DFT results

lithium cerium bromide (LiCeBr$_5$) (C2/c)
functional: HSE06 hybrid DFT
calculated least direct gap: 2.27 eV
calculated band gap with spin-orbit coupling: 2.12 eV
calculated least direct gap with spin-orbit coupling: 2.12 eV

C$_7$H$_6$CuMo$_2$N$_4$O$_7$ (P-1)
functional: r2SCAN+rVV10 shifted to the HSE06 gap
refractive index at 589 nm (at 41° from c): 1.93
refractive index at 589 nm (at 15° from b): 2.18
refractive index at 589 nm (at 39° from a): 2.39

C$_{12}$H$_8$Br$_2$N$_2$O$_2$Os (Pc)
functional: r2SCAN+rVV10
mean Bader charge (N): -1.32 e
mean Bader charge (H): 0.11 e
mean Bader charge (Os): 1.26 e
mean Bader charge (C): 0.33 e
mean Bader charge (O): -1.21 e
mean Bader charge (Br): -0.49 e

Nb$_4$Ta$_2$Si$_3$C$_3$ (C2/c)
functional: r2SCAN meta-GGA
plasma frequency: 4.17 eV
rms Fermi velocity: 5.60 ×10⁵ m/s
resistivity times mean free path: 16.8 ×10⁻¹⁶ Ω m²
lowest plasma frequency: 3.78 eV
highest plasma frequency: 4.86 eV
resistivity times mean free path along best axis: 12.9 ×10⁻¹⁶ Ω m²

gold zirconium oxide (AuZr$_2$O$_2$) (I4/mmm)
functional: r2SCAN meta-GGA
field gradient Vzz (Zr): -3.11 ×10²¹ V/m²
field gradient's asymmetry (Zr): 0.00
quadrupole coupling size (Zr): 13.2 MHz
highest NQR line (Zr): 3.97 MHz
field gradient Vzz (O): 0.68 ×10²¹ V/m²
field gradient's asymmetry (O): 0.00

C$_2$H$_7$CuNO$_6$P$_2$ (P2$_1$/c)
functional: r2SCAN+rVV10
electron density of states mass: 22 m_e
effective density of conduction states at 300 K: 2.6e+21 per cm³
distance to the next conduction band of its spin: 0.00 eV
hole mass: 9.1 m_e
hole density of states mass: 9.6 m_e
effective density of valence states at 300 K: 7.4e+20 per cm³

K2Er4Cu4S9 (C2/m)
functional: r2SCAN meta-GGA
electron mass (along b): 0.29 m_e
electron mass (along a): 1.0 m_e

iron vanadium selenide (FeV$_2$Se$_4$) (Cm)
functional: r2SCAN meta-GGA
Curie Weiss temperature: -771 K

TaNbMoCr intermetallic (F-43m)
functional: r2SCAN meta-GGA
unscreened plasma energy of free electrons: 6.22 eV
lowest plasmon: 10.94 eV
sunlight absorbed by an opaque piece: 37 %
daylight through a 10 nm film: 17 %
mean interband ε2 from 800 to 2500 nm: 40

yttrium palladium silicide (YPd$_3$Si) (P4mm)
functional: r2SCAN meta-GGA
formation energy: -0.89 eV/atom

BaAu2SnSeS3 (P1)
functional: r2SCAN+rVV10
mean Bader charge (Ba): 1.56 e
mean Bader charge (Au): 0.05 e
mean Bader charge (Sn): 1.48 e
mean Bader charge (Se): -0.68 e
mean Bader charge (S): -0.82 e

GdSO$_3$F (P2$_1$/m)
functional: r2SCAN shifted to the HSE06 gap
refractive index at 589 nm (nearly perpendicular to the bc plane): 1.54
refractive index at 589 nm (along b): 1.63
refractive index at 589 nm (at 6° from c): 1.67

bismuth tin sulfide (BiSn$_3$S$_6$) (P2$_1$/m)
functional: HSE06 hybrid DFT
calculated band gap with spin-orbit coupling: 0.00 eV

Ta$_4$Rh$_5$ intermetallic (I4/mmm)
functional: r2SCAN meta-GGA
reflectance (450 nm): 57 %
reflectance (550 nm): 57 %
reflectance (633 nm): 56 %
reflectance (650 nm): 55 %

hafnium molybdenum carbide (Hf$_2$Mo$_2$C$_3$) (C2/m)
functional: r2SCAN meta-GGA
formation energy: -0.63 eV/atom

BaMnP2Se8 (P-3)
functional: r2SCAN+rVV10
log moment slope with log volume: 0.66
hydrostatic bulk modulus: 34.6 GPa